orthorhombic Rb2CoCrSe4 (space group Fddd) by r2SCAN+rVV10 -> electron effective mass along a 1.7 m0, electron mass parallel to the b-axis 5.5 m0